DFT results

- Ga5SnSb3Te in P1, #1: the study of doping limits (r2SCAN+rVV10, against HSE06's band edges) p-type dopability limit above the valence band edge 0.00 eV, E_C − E_F at the n-type doping limit 0.47 eV, minimum of the electron and hole doping limits 0.00 eV
- ordered Mg0.25Cd0.75Se in Pmn21, #31: the study of doping limits (r2SCAN+rVV10, against HSE06's band edges) p-type dopability limit above the valence band edge -0.06 eV, E_C − E_F at the n-type doping limit -0.58 eV
- ordered MgTe0.25Se0.75 in P-43m, #215: the study of doping limits (r2SCAN+rVV10, against HSE06's band edges) p-type dopability limit above the valence band edge 0.55 eV, E_C − E_F at the n-type doping limit -0.88 eV
- BiSbSeBr in R-3m, #166: the study of doping limits (r2SCAN+rVV10, against HSE06's band edges) p-type dopability limit above the valence band edge -0.22 eV
- YAgTe2 in C2/m, #12: the study of doping limits (r2SCAN+rVV10, against HSE06's band edges) p-type dopability limit above the valence band edge -0.02 eV, E_C − E_F at the n-type doping limit 0.85 eV
- AlGeSe3 in P-31m, #162: the study of doping limits (r2SCAN+rVV10, against HSE06's band edges) p-type dopability limit above the valence band edge 0.45 eV
- AlSiCN in Pmc21, #26: the study of doping limits (r2SCAN+rVV10, against HSE06's band edges) p-type dopability limit above the valence band edge 0.93 eV, E_C − E_F at the n-type doping limit 0.48 eV, larger of the doping-limit offsets E_C − E_lim(n) and E_lim(p) − E_V 0.93 eV
- ScInTe3 in R3m: the study of doping limits (r2SCAN+rVV10, against HSE06's band edges) p-type dopability limit above the valence band edge -0.25 eV
- Y3ScO6 in Ia-3: the study of doping limits (r2SCAN, against HSE06's band edges) p-type dopability limit above the valence band edge 0.71 eV, E_C − E_F at the n-type doping limit -0.10 eV
- orthorhombic CaZrO3: the study of doping limits (r2SCAN, against HSE06's band edges) p-type dopability limit above the valence band edge 1.75 eV, E_C − E_F at the n-type doping limit 0.23 eV
- tetragonal BaO2: the study of doping limits (r2SCAN+rVV10, against HSE06's band edges) p-type dopability limit above the valence band edge 0.32 eV
- delafossite YCuO2 in R-3m: the study of doping limits (r2SCAN, against HSE06's band edges) p-type dopability limit above the valence band edge -0.04 eV
- NaBa3SbO6 in R-3c, #167: the study of doping limits (r2SCAN, against HSE06's band edges) p-type dopability limit above the valence band edge 0.71 eV
- Ba2AuBi in Fm-3m: the study of doping limits (r2SCAN, against HSE06's band edges) p-type dopability limit above the valence band edge 0.36 eV
- Ag2ZnSiSe4 in I-4, #82: the study of doping limits (r2SCAN, against HSE06's band edges) p-type dopability limit above the valence band edge 0.24 eV, E_C − E_F at the n-type doping limit 0.73 eV
- MgGa2SnN4 in Pmn21, #31: the study of doping limits (r2SCAN, against HSE06's band edges) p-type dopability limit above the valence band edge 1.36 eV, E_C − E_F at the n-type doping limit 0.39 eV, larger of the doping-limit offsets E_C − E_lim(n) and E_lim(p) − E_V 1.36 eV